Computed values

Within r²SCAN+rVV10, InSn2Se4 in I-42d is found to have an rms vibrational amplitude of indium along a single axis at T = 298 K of 0.146 Å, an rms vibrational amplitude of tin along a single axis at T = 298 K of 0.128 Å and an rms vibrational amplitude of selenium along a single axis at T = 298 K of 0.128 Å.
Within DFT-r2SCAN, Zr₃RhIr₂Zn₃ in P6̄2m, hexagonal is found to have an electric field gradient V_zz at Ir of 26.0 ×10²¹ V/m², an EFG asymmetry parameter η at the Ir site of 0.00, an Ir quadrupolar coupling magnitude of 514 MHz and a position of the highest-frequency peak in the iridium NQR spectrum of 257 MHz.
Within r²SCAN + SOC, TiCo₄Zn₃ in I4/mmm, tetragonal is found to have a magnetic anisotropy constant K of 1.32 MJ/m³ and a magnetocrystalline anisotropy (MCA) of 0.20 meV per magnetic atom.
MnP₄O₁₁ in P2₁/c, monoclinic (at 300 K) was studied in r²SCAN+U, where its lattice thermal conductivity κ_L equals 1.2 W/(m K), its isotopically pure κ_ph equals 1.2 W/(m K), its phonon thermal conductivity for a grain size of 100 nm equals 1.1 W/(m K), its lattice heat diffusivity equals 0.63 mm²/s and its heat-capacity-weighted mean anharmonic linewidth relative to frequency (%) equals 2.9.
W substituting for Ta in thoreaulite (SnTa₂O₆) (in the growth that favours it most) was studied in r²SCAN with HSE06 band edges, where its E_form (E_F at midgap) equals 0.13 eV.
Within DFT-r2SCAN, Cu2GaAlS4 in I-4 is found to have a polaron mass for holes of 1.2 m_0.
Within DFT-r2SCAN, SrMg3(CO3)4 in R32 (at 600 K) is found to have an a-axis lattice thermal conductivity of a single 100 nm grain of 2.2 W/(m K), an intragranular κ_lat along the b axis (grain size 100 nm) of 2.2 W/(m K) and an intragrain lattice thermal conductivity along c for a grain size of 100 nm of 1.9 W/(m K).
Nb₄GaC₃ in P6₃/mmc, hexagonal was studied in DFT-r2SCAN, where its lowest plasmon energy equals 18.10 eV and its hyperbolic spectral bandwidth Δ(ħω) equals 0.00 eV.
Within r²SCAN+rVV10, NaHgScBr₆ in P3̄1c, trigonal is found to have a Hg quadrupolar coupling magnitude of 15.2 MHz and a position of the highest-frequency peak in the mercury NQR spectrum of 7.59 MHz.
NaCeF₄ in I4₁/amd, tetragonal was studied in r²SCAN+U shifted to the HSE06 gap, where its refractive index at 589 nm (E ⊥ c) equals 1.46 and its refractive index along the c axis at 589 nm equals 1.48.
Hole-type charge carriers in Dy₃AlC in Pm3̄m, cubic was studied in DFT-HSE06, where its thermopower at 300 K for a doping level of 1e+18 cm⁻³ equals -32 μV K⁻¹, its thermopower at 300 K for a doping level of 1e+19 cm⁻³ equals -30 μV K⁻¹, its thermopower at 300 K for a doping level of 1e+20 cm⁻³ equals -7 μV K⁻¹ and its thermopower at 300 K for a doping level of 1e+21 cm⁻³ equals 40 μV K⁻¹.
Within DFT-r2SCAN, Au-197 Mossbauer data on Cu₅Au₂ in C2/m, monoclinic is found to have a QS(Au) of 0.35 mm/s, an electric field gradient V_zz at Au of 3.28 ×10²¹ V/m² and an EFG asymmetry parameter η at the Au site of 0.10.
Al substituting for Zn in BaZn₂O₃ in Immm, orthorhombic was studied in r²SCAN with HSE06 band edges (remark: further charges may be stable), where its (+1/0) donor level above the valence band equals 3.14 eV.
Within DFT-r2SCAN, Pd₉Au₂Sb in P4/mmm, tetragonal is found to have an electric field gradient V_zz at Au of 1.90 ×10²¹ V/m², an EFG asymmetry parameter η at the Au site of 0.00, an Au quadrupolar coupling magnitude of 25.2 MHz and a position of the highest-frequency peak in the gold NQR spectrum of 12.6 MHz.
Within DFT-r2SCAN, amorphous Zr–Pd–N (66 at.% Zr, 21 at.% Pd and 13 at.% N) (remark: a learned potential made the glass; the density missed its lab check) is found to have a mean coordination by solid-angle shells of 11.533 and a mean bond length by solid-angle shells of 2.996 Å.
Cl on O's site in Bi2MgO6 in P42/mnm (site 4f at 0.3 0.3 0, in equilibrium with the phases into which the crystal would decompose) was studied in r²SCAN with HSE06 band edges (remark: further charges may be stable), where its defect formation energy at the valence band maximum (q = +1) equals 1.15 eV.
C on Y's site in cubic Y2O3 in Ia-3 (site 24d at 0.28 0 0.25) was studied in r²SCAN with HSE06 band edges, where its zero-phonon line for hole capture in charge state -2 equals 5.09 eV, its relaxation energy for hole capture in charge state -2 equals 1.33 eV, its ⟨ħω⟩ (h⁺ capture, initial q = -2) equals 87 meV, its lower bound on the Huang–Rhys factor S for hole capture in charge state -2 equals 15.2, its classical hole capture barrier from the configuration coordinate diagram (initial charge -2) equals 2.67 eV and its peak photon energy emitted if hole capture by the -2 charge state is radiative equals 3.76 eV.
Mo(110) on LaScO3(010) (orthorhombic perovskite structure) was studied in r²SCAN+rVV10 with HSE06 band edges, where its n-type barrier height equals 2.21 eV.
Within r²SCAN + SOC, free carriers (electrons) in Ba₂Ge in Pnma, orthorhombic (remark: The undoped crystal's own electrons and holes change the coefficient by 10 μV/K or more up to 10¹⁸ per cm³ at 300 K, up to 10¹⁹ at 600 K and up to 10²⁰ at 900 K, and the second set's often at heavier doping and lower temperature too. Those values hang on the gap, and on giving electrons and holes the same relaxation time. r2SCAN usually makes a gap too narrow. HSE06 gives these bands a gap of 0.33 eV) is found to have a maximum power factor divided by relaxation time at 600 K of 9.9 ×10¹⁰ W/(m K² s) and a maximum power factor divided by relaxation time at 900 K of 20 ×10¹⁰ W/(m K² s).
Within GW (G0W0 from r²SCAN), half-Heusler HfPdSn in F4̄3m, cubic is found to have a calculated band gap E_g of 0.5 eV.
Within DFT-r2SCAN, Ba4NiOs2O12 in R-3m is found to have a Curie temp. of 175 K, a spin wave stiffness D of 253 meV Å² and an exchange stiffness coefficient of 1.6 pJ/m.
Hole-type charge carriers in ZrP₂O₇ (zirconium diphosphate) in Pa3̄, cubic was studied in HSE06 + SOC (remark: The holes are so heavy that they may hop rather than move in bands, which the calculation assumes), where its maximum power factor divided by relaxation time at 300 K equals 9.9 ×10¹⁰ W/(m K² s), its maximum power factor divided by relaxation time at 600 K equals 9.5 ×10¹⁰ W/(m K² s) and its maximum power factor divided by relaxation time at 900 K equals 10 ×10¹⁰ W/(m K² s).
Within r²SCAN + SOC, CaLaFeO₄ in I4mm, tetragonal is found to have an orbital moment per Fe atom (M ∥ c) of 0.016 μ_B and a m_orb(Fe) for M ∥ [110] of 0.016 μ_B.
Free carriers (electrons) in Ba₂SnS₃F₂ in Pnma, orthorhombic was studied in r²SCAN + SOC, where its thermopower at 300 K for a doping level of 1e+18 cm⁻³ equals -519 μV K⁻¹, its thermopower at 300 K for a doping level of 1e+19 cm⁻³ equals -324 μV K⁻¹, its thermopower at 300 K for a doping level of 1e+20 cm⁻³ equals -150 μV K⁻¹ and its thermopower at 300 K for a doping level of 1e+21 cm⁻³ equals -24 μV K⁻¹.